Computed values

Pb2 S4 Sn1 Zn1 (space group Pmm2) by r2SCAN -> average volume per atom 24.3 Å3/atom
Ag2 Al1 (space group I4/mmm) by MS-PBEl -> average volume per atom 16.2 Å3/atom
Cu4 Si1 (space group I4/m), uniaxially strained by +0.75% along [001] by OFR2 -> average volume per atom 11.5 Å3/atom
Ca2 N2 Pd1 Pt1 (space group Pmmm) by r2SCAN -> average volume per atom 16.7 Å3/atom
Br5 Ca2 Cd1 I1 (space group Cm), uniaxially strained by +2.4% along [010] by rVV10 -> average volume per atom 32.9 Å3/atom
Ir2 Mg1 Sn2 (space group P-3m1), (11-20)-plane biaxial strain: -1.5% by OFR2 -> average volume per atom 18.3 Å3/atom
C3 Nb3 Zr1 (space group R3m), pressurized to 3 GPa by N12 -> average volume per atom 12.4 Å3/atom
Rb2SrMgSb2 (space group P-4m2) by PBEsol -> average volume per atom 38.5 Å3/atom